DFT results

cubic gold dialuminide (AuAl2) [Fm-3m], freestanding 0.85 nm (110) film, number of atomic layers N = 4 by r2SCAN meta-GGA → density of states at the Fermi level 0.401 states/(eV atom)
tetragonal Os2Al3 [I4/mmm], free-standing [100] NW (diameter 0.75 nm), modeled as a periodic Al6Os4 cell of 10 atoms by RPBE on rescaled r2SCAN geometries (remark: functionals differ widely on its moments) → density of states at the Fermi level 0.881 states/(eV atom)
tetragonal copper dialuminide (CuAl2) [I4/mcm], random substitution of copper by rhodium, c = 2.9/100 per lattice site, or 9% relative to Cu sites only by r2SCAN on PBEsol geometries → density of states at the Fermi level 0.33 states/(eV atom)
hexagonal osmium (Os) [P63/mmc], freestanding 0.65 nm (0001) film, 3 atomic layers thick, top surface covered by an ordered nitrogen overlayer at 7.7 atoms nm⁻² by RPBE on rescaled r2SCAN geometries → DOS at EF per conductor atom 0.927 states/(eV atom)
Ta2N [P-3m1], free-standing 3.92 nm thick (0001) film, 24 atomic layers, both faces Ta-terminated and cut 1.26 Å above the next N layer by r2SCAN meta-GGA → density of states at the Fermi level 0.415 states/(eV atom)
Pt2Si [I4/mmm], free-standing 0.66 nm thick (101) film, 6 atomic layers, both faces Pt-terminated and cut 0.82 Å above the next Si layer by PBEsol on rescaled r2SCAN geometries → density of states at the Fermi level 0.215 states/(eV atom)
TiAl [P4/mmm], free-standing 1.27 nm diameter [001] nanowire, indices of the four-atom cell, 32 atoms per repeat, as Al16Ti16 by r2SCAN meta-GGA (remark: magnetic here, unlike the bulk, perhaps spuriously) → density of states at the Fermi level 0.481 states/(eV atom)
cubic nickel monoaluminide (NiAl) [Pm-3m], randomly distributed substitutional V on Al sites, 6% of Al sites or 2.8 defects per 100 total sites, initial magnetic moments parallel by DFT (PBEsol) → density of states at the Fermi level 0.44 states/(eV atom)